Computed values

At the r2SCAN level, the hcp Ru (10-13)[1-210] symmetrical tilt grain boundary containing B (interstitial, 4.5 solute atoms per nm²) shows a d<sub>min</sub>(B-Ru) of 2.12 Å, a Bader charge on the boron solute of -0.06 e and a change in grain boundary normal expansion with respect to the clean boundary of 0.13 Å.